1. tetragonal Y2CoPt4Ga3 in P-4m2: DFT-r2SCAN mean Bader charge on yttrium atoms 1.85 e, mean Bader charge on cobalt atoms 0.30 e, mean Bader charge on platinum atoms -1.32 e, mean Bader charge on gallium atoms 0.42 e
2. monoclinic LiHP2O6 in C2/c: DFT-r2SCAN mean Bader charge on lithium atoms 0.92 e, mean Bader charge on hydrogen atoms 0.69 e, mean Bader charge on phosphorus atoms 3.88 e, mean Bader charge on oxygen atoms -1.56 e
3. monoclinic CuMnTe4 in P21/c: r2SCAN+rVV10 mean Bader charge on copper atoms 0.31 e, mean Bader charge on manganese atoms 0.94 e, mean Bader charge on tellurium atoms -0.31 e
4. Rb4P3 in Cmcm: r2SCAN+rVV10 mean Bader charge on rubidium atoms 0.73 e, mean Bader charge on phosphorus atoms -0.97 e
5. triclinic CsTlVS3 in P-1: r2SCAN+rVV10 mean Bader charge on cesium atoms 0.82 e, mean Bader charge on thallium atoms 0.62 e, mean Bader charge on vanadium atoms 1.49 e, mean Bader charge on sulfur atoms -0.98 e
6. monoclinic Mn2RhAu6 in C2/m: DFT-r2SCAN mean Bader charge on manganese atoms 1.04 e, mean Bader charge on rhodium atoms -0.22 e, mean Bader charge on gold atoms -0.31 e
7. C13H10Br2N2 in C2/c: r2SCAN+rVV10 mean Bader charge on carbon atoms 0.17 e, mean Bader charge on hydrogen atoms 0.06 e, mean Bader charge on nitrogen atoms -1.27 e, mean Bader charge on bromine atoms -0.14 e
8. CuAlCl4 in Pna21: r2SCAN+rVV10 mean Bader charge on copper atoms 0.66 e, mean Bader charge on aluminum atoms 2.45 e, mean Bader charge on chlorine atoms -0.78 e
9. alluaudite NaMnFe2(PO4)3: r2SCAN+U mean Bader charge on sodium atoms 0.89 e, mean Bader charge on manganese atoms 1.62 e, mean Bader charge on iron atoms 2.03 e, mean Bader charge on phosphorus atoms 3.88 e, mean Bader charge on oxygen atoms -1.52 e
10. YB4 in P4/mbm: DFT-r2SCAN mean Bader charge on yttrium atoms 1.79 e, mean Bader charge on boron atoms -0.45 e
11. SbSF in Pnma: r2SCAN+rVV10 mean Bader charge on antimony atoms 1.61 e, mean Bader charge on sulfur atoms -0.83 e, mean Bader charge on fluorine atoms -0.79 e
12. rhombohedral Rb2NaNiBr6 in R-3m: r2SCAN+U+rVV10 mean Bader charge on rubidium atoms 0.87 e, mean Bader charge on sodium atoms 0.86 e, mean Bader charge on nickel atoms 1.03 e, mean Bader charge on bromine atoms -0.60 e
13. triclinic CsH3As4O12 in P1: DFT-r2SCAN mean Bader charge on cesium atoms 0.93 e, mean Bader charge on hydrogen atoms 0.65 e, mean Bader charge on arsenic atoms 2.87 e, mean Bader charge on oxygen atoms -1.20 e
14. orthorhombic (NH4)2SO4 in Pnma: r2SCAN+rVV10 mean Bader charge on nitrogen atoms -1.18 e, mean Bader charge on hydrogen atoms 0.51 e, mean Bader charge on sulfur atoms 4.05 e, mean Bader charge on oxygen atoms -1.43 e
15. rhombohedral LiSc2SbO6 in R3: DFT-r2SCAN mean Bader charge on lithium atoms 0.91 e, mean Bader charge on scandium atoms 2.13 e, mean Bader charge on antimony atoms 3.01 e, mean Bader charge on oxygen atoms -1.36 e
16. rhombohedral NiAuO2 in R-3m: r2SCAN+U mean Bader charge on nickel atoms 1.41 e, mean Bader charge on gold atoms 0.59 e, mean Bader charge on oxygen atoms -1.00 e
17. triclinic CsPuSiS4 in P-1: r2SCAN+rVV10 mean Bader charge on cesium atoms 0.84 e, mean Bader charge on plutonium atoms 1.87 e, mean Bader charge on silicon atoms 2.70 e, mean Bader charge on sulfur atoms -1.35 e
18. cubic La12Ni6In in Im-3: DFT-r2SCAN mean Bader charge on lanthanum atoms 0.88 e, mean Bader charge on nickel atoms -1.37 e, mean Bader charge on indium atoms -1.82 e
19. tetragonal Ba2AgZn4Al3 in P-4m2: DFT-r2SCAN mean Bader charge on barium atoms 1.20 e, mean Bader charge on silver atoms -0.48 e, mean Bader charge on zinc atoms -0.70 e, mean Bader charge on aluminum atoms 0.30 e
20. tetragonal CaVMnP2 in I-4m2: DFT-r2SCAN mean Bader charge on calcium atoms 1.46 e, mean Bader charge on vanadium atoms 1.06 e, mean Bader charge on manganese atoms 0.59 e, mean Bader charge on phosphorus atoms -1.56 e
21. trigonal AgNi3O2F6 in P-3m1: r2SCAN+U mean Bader charge on silver atoms 1.13 e, mean Bader charge on nickel atoms 1.56 e, mean Bader charge on oxygen atoms -0.86 e, mean Bader charge on fluorine atoms -0.68 e
22. tetragonal Hf2TiSi2 in P4/mbm: DFT-r2SCAN mean Bader charge on hafnium atoms 1.24 e, mean Bader charge on titanium atoms 1.02 e, mean Bader charge on silicon atoms -1.75 e
23. tetragonal CuAu2GeSe4 in I-4: DFT-r2SCAN mean Bader charge on copper atoms 0.46 e, mean Bader charge on gold atoms 0.07 e, mean Bader charge on germanium atoms 0.93 e, mean Bader charge on selenium atoms -0.38 e
24. Cs2CeGe3O9 in P63/m: DFT-r2SCAN mean Bader charge on cesium atoms 0.89 e, mean Bader charge on cerium atoms 2.50 e, mean Bader charge on germanium atoms 2.47 e, mean Bader charge on oxygen atoms -1.30 e